Calculated properties

- pristine GaN(10-10), C atom (in C5H7O2; bonded to 3 H and C; one of 2 alike) of reacted acetylacetone (enol) (split into C5H7O2 (on Ga) and H (on N)), adsorption density 1.01 nm⁻²: PBEsol ΔSCF on r2SCAN+rVV10 geometries (remark: not checked against measurements; other products may be lower) ΔBE(C 1s) vs. C bonded to 3 H and C in Hacac(g) (heavy neighbor at 1.50 Å) -0.91 eV
- amorphous SiO2 with 4.1 OH per nm², band of the umbrella of CH3 bonded to O (2 modes per cell) at the reacting site after the step O-H* + SiPh(OMe)3 → O-SiPh(OMe)2* + MeOH, 1.5 nm² cell: r2SCAN+rVV10 (remark: such values missed their lab check in r2SCAN+rVV10; one small patch, and a learned potential made the glass; the product may have lower forms) intensity-weighted band centre (harmonic) 1474 1/cm, harmonic frequency ω of the deuterated analog (D for H) 1108 1/cm
- Si0.75Ge0.25(001)-(2×1) with H background coverage around the reaction site, fully strained to Si (−1.0%), reaction SiH2Cl2(g) → SiH2Cl* + Cl* (dissociative adsorption) at the two atoms of one dimer (bare Ge and bare Ge), 2.36 nm² surface cell: r2SCAN+rVV10 (remark: one random arrangement of the alloy) TS distance between the Si and Ge atoms that become bonded 2.64 Å, TS distance between the Cl and Ge atoms that become bonded 2.39 Å, d(Si–Cl) at the TS (bond cleaved) 2.33 Å, lower bound on the TS imaginary frequency 90 1/cm
- the intermediate in the aqueous oxidation of the Si-Si bond of Si(SiH3)2(OH)-SiH3 (a cluster model of silicon) by H2O2 with NH3, 3 further explicit waters, etchant at 1 mol/L, its parts already together, multistep oxidation; at this point: adduct: B3LYP-D4/C-PCM Si–Si(leaving group) distance 2.367 Å
- Al3Nb (I4/mmm), Cl on Al's site, the 4d Al site, D022 structure: PBEsol + defect scattering theory (remark: not checked against measurements; only the initial slope, as a whole at.% may add far less; may not be converged with the cell's size) direction-averaged residual resistivity per atomic percent in the dilute limit 170 μΩ cm per at.%
- Si2N2O (Cmc21), N on O's site next to a vacancy of O, charge -1: DFT (r2SCAN) (remark: such values missed their lab check) initial-state shift in N 1s core-electron binding energy (ΔCEBE) from its perfect-crystal value, for a single atom 1.7 Å from the defect center -2.96 eV, initial-state contribution to the N 1s XPS binding-energy shift from the pristine crystal, averaged over 2 atoms 2.2 Å from the defect centre -0.87 eV, initial-state contribution to the N 1s XPS binding-energy shift from the pristine crystal, averaged over 2 atoms 2.6 Å from the defect centre -0.56 eV, initial-state contribution to the N 1s XPS binding-energy shift from the pristine crystal, averaged over 2 atoms 3.4 Å from the defect centre -0.94 eV, initial-state contribution to the N 1s XPS binding-energy shift from the pristine crystal, averaged over 2 atoms 3.5 Å from the defect centre -0.41 eV, initial-state contribution to the N 1s XPS binding-energy shift from the pristine crystal, averaged over 2 atoms 3.8 Å from the defect centre -0.86 eV
- gaseous Si(CH2SiMe3)(OMe)2, name: dimethoxo(trimethylsilylmethyl)silicon: ωB97M-V//ωB97X-D3(BJ) (remark: not checked against measurements) AIE 5.42 eV
- the asymmetric 27.8° grain boundary (2 -8 7)/(-10 4 1) (Σ13) in fluorite NiSi2: DFT (r2SCAN) (remark: not checked against measurements) specific grain boundary energy 1.08 J/m2
- HF/a-Al2O3 with 7.2 surface OH groups per nm², coverage 0.90 per nm², reacted: split into F (on Al) and H (on O), 1 F-H bond opened: r2SCAN+rVV10 (remark: not checked against measurements; one small patch, and a learned potential made the glass; the surface is metastable, as it has a lower form; other products may be lower) adsorption energy of the reacted state relative to the gas-phase molecule (negative if exothermic) -1.10 eV
- the gas-phase dissociative electron attachment e⁻ + HfCp(NH2)3 → Hf(NH2)3 + Cp⁻: PBE0-D3(BJ)//ωB97X-D3(BJ) (remark: not checked against measurements) thermochemical threshold at 0 K 2.47 eV
- parallel bilayer of CdBr2 on InSe in AbbA AbC stacking, atomic planes listed from the bottom, A/B/C for anions, layers strained to share one in-plane unit cell: optB86b-vdW (remark: not checked against measurements) potential step (top vacuum minus bottom vacuum) 23.4 mV
- BH3 + F → BH2 + HF reaction with all species adsorbed on W(110): r2SCAN+rVV10//rev-vdW-DF2 (remark: the same calculation in rev-vdW-DF2 missed its lab check) ΔE‡ from the separately adsorbed reactants 1.79 eV
- gas-phase dissociative ionization e⁻ + SiMe3(OPh) → SiMe3⁺ + OPh + 2 e⁻: PBE0-D3(BJ)//ωB97X-D3(BJ) (remark: not checked against measurements) thermochemical threshold at 0 K 10.33 eV
- gas-phase reaction Te(OtBu)2 → Te(OtBu) + OtBu: a collision-limit estimate on CCSD(T)//PBE0-D3(BJ) (remark: not checked against measurements) log₁₀ of the upper-bound high-pressure-limit rate coefficient in s⁻¹ at 200 °C -7.4, log₁₀ of the upper-bound high-pressure-limit rate coefficient in s⁻¹ at 300 °C -2.6, log₁₀ of the upper-bound high-pressure-limit rate coefficient in s⁻¹ at 400 °C 0.9
- regular O site near the interface between amorphous InGa3Zn2O8 and amorphous Al2O3 on top of it, 5.1 Å into the amorphous Al2O3 from interface 2, total charge +1, reaction: O-H → H on another O, sought towards the channel's middle: HISS + transition-state theory with a kT/h prefactor (remark: one path at one site in one model; not checked against measurements) decadic logarithm of the forward rate constant in 1/s, corrected for zero-point energy, at 125 °C 7.7, decadic logarithm of the forward rate constant in 1/s, corrected for zero-point energy, at 400 °C 10.0, log10 of the backward rate constant in s⁻¹, including ZPE correction, at 125 °C -10.2, log10 of the backward rate constant in s⁻¹, including ZPE correction, at 400 °C -0.5
- IrF3(ads) → IrF2(ads) + F(ads) on IrAl(110) with mixed Al/Ir termination: rev-vdW-DF2 (remark: further bonds break past the saddle) d(Ir–F) at the transition state for the bond being cleaved 2.35 Å, TS imaginary mode frequency with a frozen slab (absolute value) 143 1/cm, net Bader charge of the adsorbate at the transition state -1.69 e, zero-point vibrational energy correction to the forward reaction barrier -0.04 eV
- amorphous ternary oxide containing indium and zinc in a mole ratio of 1 to 1, In atom (bonded to 5 O; 3.91 Å from the defect) at an O vacancy holding two H (charge 0; as two H on metals; the missing O was bonded to 4 In; nearest metals In at 2.1 Å, In at 2.2 Å, In at 2.2 Å, In at 2.3 Å and Zn at 3.5 Å): DFT (r2SCAN) (remark: such values missed their lab check, which had only other elements; a learned potential made the glass) ¹¹⁵In NMR quadrupolar coupling parameter C_Q 208 MHz, electric field gradient asymmetry parameter 0.27
- wurtzite AlN with Mg on 16.7% of the cation sites and Si on 16.7% of the cation sites, (0001) film at +3% biaxial strain, one quasi-random Al32Mg8Si8N48 cell: r2SCAN+rVV10 cell volume normalised by the number of cation sites 21.79 Å3, c/a axial ratio 1.522, mean u parameter 0.3908, mean of the two in-plane normal stresses (positive in tension) 11.6 GPa
- Cl2 + GeH2(GeH3)2 → HCl + GeHCl(GeH3)2 (in water), 1 mol dm⁻³ in pure water, undissociated forms, no explicit solvent: LC-ωPBE-D3(BJ)/SMD//B3LYP-D4 (remark: checked against only a few measurements) G(products) − G(reactants) at 25 °C -266.7 kJ/mol
- monoclinic HfO2 (#14), F–F complex (F_O–F_O), charge 0, on the O site with 3 Hf at 2.04 to 2.14 Å, atom: F with 3 Hf at 2.15 to 2.58 Å, 1 F at 2.27 Å and 5 O at 2.50 to 2.72 Å, part of the defect: r2SCAN ΔSCF (remark: such values missed their lab check, which had only other elements) F 1s core-level binding energy shift relative to substitutional F on the O site in charge state +1 -0.95 eV, initial-state component of the F 1s XPS chemical shift, referenced to fluorine substituting for oxygen in the +1 charge state -0.85 eV, final-state contribution to the F 1s core-level shift relative to F on the O site in charge state +1 -0.10 eV
- formation of cyclo[CCHCHCHCH]* and H* from a chemisorbed Cp ligand on Rh(211): harmonic transition-state theory on r2SCAN+rVV10//rev-vdW-DF2 (remark: the same calculation in rev-vdW-DF2 missed its lab check on barriers; the slab's lower magnetic state isn't used) log10 of the forward rate constant in s⁻¹ at 200 °C 8.1, log10 of the forward rate constant in s⁻¹ at 300 °C 9.1, log10 of the forward rate constant in s⁻¹ at 400 °C 9.7, log10 kb (s⁻¹ per site, unit coverages) at 300 °C 6.8
- SiMe3(NMe2) adsorbed on Mo(110), with half a layer of O in threefold hollows (2×1), molecular adsorbate, areal density 0.89 nm⁻²: r2SCAN+rVV10 shortest bond length between an N atom of the adsorbate and an Mo atom of the surface 2.72 Å, largest adsorption-induced change in Si-N bond length 0.093 Å, largest adsorption-induced change in C-N bond length 0.028 Å
- gaseous TaCl(OH), name: chloro(hydroxo)tantalum: r2SCAN-D4//ωB97X-D3(BJ) (remark: not checked against measurements; a ground state's spin is unsure) first vertical ionization energy 7.58 eV, AIE 7.22 eV, vertical first electron affinity 0.77 eV, EA (adiabatic) 0.78 eV, vertical detachment energy (VDE) of the anion 0.82 eV
- bismuth-doped SiGe (F-43m) with a dopant concentration of 3.7×10²⁰ atoms/cm³ (1.56% of the silicon replaced), ordered alloy, neutral dopants in a periodic supercell, undoped r2SCAN lattice parameters, without SOC: DFT (r2SCAN) (remark: not checked against measurements) Fermi level relative to the conduction band minimum of the undoped host at the same electron concentration with a jellium background 0.150 eV